Calculations on tetragonal CaLi2GeO4 in I-42m ((001)-plane biaxial strain: -1.5%, cell clamped out of plane) with PW91 yield an electron effective mass m* of 0.49 m0. With MACE-MPA-0 (machine-learned potential), we obtain for cubic InS in Fm-3m a bulk elastic modulus of 53 GPa.